Q: What does PBEsol on r2SCAN geometries give for Cu_i in amorphous W50Si20N30 (seeded in the largest open-volume sites and relaxed, site-averaged) (remark: the same calculation in r2SCAN missed its lab check; a learned potential made the glass; the glass settled further at some sites; other atoms move most in some hops; single hops understate the barrier to diffusion)?
A: The lowest single-hop migration barrier is 0.95 eV and the saddle-point solution energy of the lowest-barrier hop vs. bulk Cu is 1.51 eV.

Q: What does r2SCAN give for Ag_i in amorphous Hf41Si11N48 (seeded in the largest open-volume sites and relaxed, site-averaged) (remark: this method missed its lab check; a learned potential made the glass; single hops understate the barrier to diffusion)?
A: The lowest single-hop migration barrier is 1.26 eV and the saddle-point solution energy of the lowest-barrier hop vs. bulk Ag is 2.34 eV.

Task: estimate the r2SCAN result for vanadium interstitial in amorphous TiN (seeded in the largest open-volume sites and relaxed, site-averaged) (remark: this method missed its lab check; a learned potential made the glass; the electronic state varies in some hops; single hops understate the barrier to diffusion).
Answer: lowest single-hop migration barrier 1.89 eV and saddle-point solution energy of the lowest-barrier hop vs. bulk V 1.64 eV

Q: What does r2SCAN give for Ag_i in amorphous Ti42Si8N50 (seeded in the largest open-volume sites and relaxed, site-averaged) (remark: this method missed its lab check; a learned potential made the glass; the glass settled further at some sites; single hops understate the barrier to diffusion)?
A: The lowest single-hop migration barrier is 2.03 eV and the saddle-point solution energy of the lowest-barrier hop vs. bulk Ag is 3.02 eV.

Q: What does r2SCAN give for Ru_i in amorphous TiN (seeded in the largest open-volume sites and relaxed, site-averaged) (remark: this method missed its lab check; a learned potential made the glass; the glass settled further at some sites; single hops understate the barrier to diffusion)?
A: The lowest single-hop migration barrier is 1.77 eV and the saddle-point solution energy of the lowest-barrier hop vs. bulk Ru is 2.75 eV.

Task: estimate the r2SCAN result for an extra Sb atom in amorphous Ta2N (relaxed from the largest voids, mean over sites) (remark: this method missed its lab check; a learned potential made the glass; other atoms move most in some hops; the glass settled further at some sites; some hops don't start from their lowest state; single hops understate the barrier to diffusion).
Answer: lowest single-hop migration barrier 2.10 eV and saddle-point solution energy of the lowest-barrier hop vs. bulk Sb 2.51 eV

Task: estimate the RPBE on r2SCAN geometries result for Rh_i in amorphous ZrB2 (seeded in the largest open-volume sites and relaxed, site-averaged) (remark: the same calculation in r2SCAN missed its lab check; a learned potential made the glass; other atoms move most in some hops; single hops understate the barrier to diffusion).
Answer: lowest single-hop migration barrier 2.06 eV and saddle-point solution energy of the lowest-barrier hop vs. bulk Rh 1.35 eV

Task: estimate the RPBE on r2SCAN geometries result for Hf_i in amorphous W2N (seeded in the largest open-volume sites and relaxed, site-averaged) (remark: the same calculation in r2SCAN missed its lab check; a learned potential made the glass; single hops understate the barrier to diffusion).
Answer: lowest single-hop migration barrier 1.94 eV and saddle-point solution energy of the lowest-barrier hop vs. bulk Hf 0.77 eV

Q: What does RPBE on r2SCAN geometries give for Sn_i in amorphous TiN (seeded in the largest open-volume sites and relaxed, site-averaged) (remark: the same calculation in r2SCAN missed its lab check; a learned potential made the glass; the glass settled further at some sites; single hops understate the barrier to diffusion)?
A: The lowest single-hop migration barrier is 2.02 eV and the saddle-point solution energy of the lowest-barrier hop vs. bulk Sn is 3.51 eV.

Q: What does RPBE on r2SCAN geometries give for Al_i in amorphous W64B20N16 (seeded in the largest open-volume sites and relaxed, site-averaged) (remark: the same calculation in r2SCAN missed its lab check; a learned potential made the glass; other atoms move most in some hops; single hops understate the barrier to diffusion)?
A: The lowest single-hop migration barrier is 1.25 eV and the saddle-point solution energy of the lowest-barrier hop vs. bulk Al is 1.78 eV.

Task: estimate the RPBE on r2SCAN geometries result for Ir_i in amorphous Pd78Cu6Si16 (seeded in the largest open-volume sites and relaxed, site-averaged) (remark: the same calculation in r2SCAN missed its lab check; a learned potential made the glass; single hops understate the barrier to diffusion).
Answer: lowest single-hop migration barrier 0.89 eV

Q: What does PBEsol on r2SCAN geometries give for Cu_i in amorphous TaB2 (seeded in the largest open-volume sites and relaxed, site-averaged) (remark: the same calculation in r2SCAN missed its lab check; a learned potential made the glass; other atoms move most in some hops; single hops understate the barrier to diffusion)?
A: The lowest single-hop migration barrier is 1.82 eV and the saddle-point solution energy of the lowest-barrier hop vs. bulk Cu is 2.19 eV.